Calculated properties

Within PBE, V substituting for Ru (site 2 of 2) in Ru3IrO8 [Cmmm] (1 in 6) is found to have a DOS near EF (about ±0.4 eV) of 0.607 states/eV per atom, a spin polarisation of the electronic states near the Fermi level of 5.81 %, a total spin moment per cell of 0.192 μB and a highest spin moment of any atom of 0.305 μB.
A neutral titanium vacancy (V_Ti) in Ti₂AlC MAX phase (32 atoms/cell) was studied in PBEsol, where its DOS near EF (about ±0.4 eV) equals 0.540 states/eV per atom.
Within r2SCAN, a neutral Ti vacancy in Sc3TiN4 [Pm-3m] (32-atom cell) (remark: doubtful: the average over energy may be far from the value at the Fermi level itself, and can even change the other way) is found to have a DOS near EF (about ±0.4 eV) of 0.010 states/eV per atom.
Hf substituting for Ti (site 2 of 3) in Ti3Ta3Al2C4 [P3m1] (16.7% Hf) was studied in rVV10, where its DOS near EF (about ±0.4 eV) equals 0.315 states/eV per atom.
HfV₃O₈ [Pmmm, No. 47] was studied in LDA, where its DOS near EF (about ±0.4 eV) equals 0.584 states/eV per atom, its spin polarisation of the electronic states near the Fermi level equals 79.42 % and its highest spin moment of any atom equals 0.909 μB.
Si substituting for Al in Ta3W3Al2 [R32] (25% Si) was studied in SCAN (remark: doubtful), where its DOS near EF (about ±0.4 eV) equals 0.583 states/eV per atom.
A neutral Zr-on-Hf antisite (site 2 of 2) in Hf2Zr3MoN6 [Pm] (24-atom cell) was studied in PBEsol, where its DOS near EF (about ±0.4 eV) equals 0.378 states/eV per atom.
Within LDA, antimony replacing tin (Sb_Sn) in IrSn₂ [Fm-3m, No. 225] (25% Sb substitution) is found to have a DOS near EF (about ±0.4 eV) of 0.304 states/eV per atom.
Phosphorus replacing carbon (P_C) in Pb₂CSe₂ [I-4m2, No. 119] (1 in every 5 substituted) was studied in PBE+D3(BJ), where its DOS near EF (about ±0.4 eV) equals 0.282 states/eV per atom.
Ti₂HfCN₂ [I4/mmm, No. 139] was studied in r2SCAN+rVV10, where its DOS near EF (about ±0.4 eV) equals 0.354 states/eV per atom.
Within PBEsol, ordered PdSe₁.₂₅S₀.₇₅ [R3, No. 146] (remark: doubtful: the average over energy may be far from the value at the Fermi level itself, and can even change the other way) is found to have a DOS near EF (about ±0.4 eV) of 0.545 states/eV per atom.
Within AM05, Lu substituting for Th in ThPt2 [Fd-3m] (1 in 8) is found to have a DOS near EF (about ±0.4 eV) of 0.668 states/eV per atom.
Within PBEsol, indium replacing zinc (In_Zn) (8-fold site) in V₄Zn₅ [I4/mmm, No. 139] (10% In substitution) (remark: doubtful: the average over energy may be far from the value at the Fermi level itself, and can even change the other way) is found to have a DOS near EF (about ±0.4 eV) of 0.609 states/eV per atom.
ordered Si₀.₁₂₅Ge₀.₈₇₅ [R3, No. 146] was studied in revTPSS, where its DOS near EF (about ±0.4 eV) equals 0.196 states/eV per atom.
Within PBEsol, CdAg₅In₂ [I4/mmm, No. 139] is found to have a DOS near EF (about ±0.4 eV) of 0.288 states/eV per atom.
Within PBE, a sheet of Pb3Si2C3 is found to have a DOS near EF (about ±0.4 eV) of 0.211 states/eV per atom.
A neutral hafnium vacancy (V_Hf) in Hf₂WTiO₈ [Cmmm, No. 65] (24 atoms/cell) was studied in PBE (remark: doubtful), where its DOS near EF (about ±0.4 eV) equals 0.000 states/eV per atom.
ordered Al₀.₅In₀.₅ [P4/mmm, No. 123] was studied in revPBE (remark: doubtful), where its DOS near EF (about ±0.4 eV) equals 0.443 states/eV per atom.
Within PBE+D3(BJ), bismuth replacing tellurium (Bi_Te) in TaMo₃S₆Te₂ [P-6m2, No. 187] (1 in every 6 substituted) is found to have a DOS near EF (about ±0.4 eV) of 0.277 states/eV per atom.
Within TPSS, YSc₆N₇ [R-3m, No. 166] is found to have a DOS near EF (about ±0.4 eV) of 0.037 states/eV per atom.
Within r2SCAN, In substituting for Si (next to 5 Ge, 1 Mo and 4 W) in MoW3Ge4Si4 [I4mm] (5% In) is found to have a DOS near EF (about ±0.4 eV) of 0.164 states/eV per atom.
Within LDA, TaV₂ [I4₁/amd, No. 141] ((001) biaxial strain, ε∥ = -1.5%) (remark: doubtful: the average over energy may be far from the value at the Fermi level itself, and can even change the other way) is found to have a DOS near EF (about ±0.4 eV) of 0.990 states/eV per atom.
Within PW91, a neutral molybdenum vacancy (V_Mo) in ordered W₀.₅Mo₀.₅C [Pmm2, No. 25] (32 atoms/cell) is found to have a DOS near EF (about ±0.4 eV) of 0.296 states/eV per atom.
Chlorine replacing nitrogen (Cl_N) in TiN [I4/mmm, No. 139] (doped at 1 in 16, biaxially strained by -1% in the (001) plane) was studied in PBEsol, where its DOS near EF (about ±0.4 eV) equals 0.380 states/eV per atom.